Co2PtSe6 (C2/m) was studied in r²SCAN+rVV10, where its unscreened plasma energy of free electrons equals 2.57 eV, its least unscreened plasma energy over polarisations equals 1.39 eV, its lowest plasmon equals 21.06 eV, its sunlight absorbed by an opaque piece equals 54 %, its daylight through a 10 nm film equals 27 % and its width of hyperbolic range equals 0.00 eV.